Simulation summary

With r2SCAN+rVV10 with HSE06 band edges, we obtain for In2Se3-oct on PbFI a CBM of the top layer relative to the bottom layer of -1.16 eV.

Calculations on a PtSeS/Mo0.75W0.25Se2 van der Waals heterostructure with r2SCAN+rVV10 with HSE06 band edges yield a CBM of the top layer relative to the bottom layer of -0.753 eV.

Calculations on an YOI/GaGeTe van der Waals heterostructure with r2SCAN+rVV10 with HSE06 band edges yield a CBM of the top layer relative to the bottom layer of 1.28 eV.

With r2SCAN+rVV10 with HSE06 band edges, we obtain for a PtS2/PdS2 van der Waals heterostructure a CBM of the top layer relative to the bottom layer of -0.190 eV.

Calculations on a BiOI/SnSe2 van der Waals heterostructure with r2SCAN+rVV10 with HSE06 band edges yield a CBM of the top layer relative to the bottom layer of 0.253 eV.

Calculations on an AlOCl/InSe van der Waals heterostructure with r2SCAN+rVV10 with HSE06 band edges yield a CBM of the top layer relative to the bottom layer of 2.68 eV.

With r2SCAN+rVV10 with HSE06 band edges, we obtain for a MoSSe/ZrSe2 van der Waals heterostructure a CBM of the top layer relative to the bottom layer of 1.22 eV.

With r2SCAN+rVV10 with HSE06 band edges, we obtain for a HgI2/MoSi2N4 van der Waals heterostructure a CBM of the top layer relative to the bottom layer of -0.330 eV.

With r2SCAN+rVV10 with HSE06 band edges, we obtain for an In2Se3-oct/MoS2 van der Waals heterostructure a CBM of the top layer relative to the bottom layer of -1.14 eV.

Calculations on a SrFI/WSe2 van der Waals heterostructure with r2SCAN+rVV10 with HSE06 band edges yield a CBM of the top layer relative to the bottom layer of 1.73 eV.

With r2SCAN+rVV10 with HSE06 band edges, we obtain for MgAl2S4 on MoS2 a CBM of the top layer relative to the bottom layer of 1.22 eV.

Calculations on a MoTeSe/WSeTe van der Waals heterostructure with r2SCAN+rVV10 with HSE06 band edges yield a CBM of the top layer relative to the bottom layer of -0.916 eV.